formula & space group & case & functional & on-site force constant (stiffest axis, with all other atoms held) [eV/Å²] & on-site force constant (middle axis, with all other atoms held) [eV/Å²] & on-site force constant (softest axis, with all other atoms held) [eV/Å²] \\
\hline
4H-SiC & - & nitrogen substitutional on carbon neighboring a boron substitutional on silicon, 4H polytype, charge 0, C3v symmetry, atom: the defect's N, with 3 Si as neighbours & DFT (r2SCAN) & 26.1 & 25.8 & 10.9 \\
α-quartz SiO2 & P3221 & F on O's site next to P on Si's site, charge 0, C1 symmetry, atom: the defect's P, with 3 O as neighbours & DFT (r2SCAN) & 37.5 & 32.9 & 31.5 \\
diamond cubic Si & Fd-3m & interstitial oxygen neighboring a substitutional nitrogen atom, charge 0, C1 symmetry, atom: the defect's O, with 2 Si as neighbours & DFT (r2SCAN) & 55.2 & 5.50 & 2.17 \\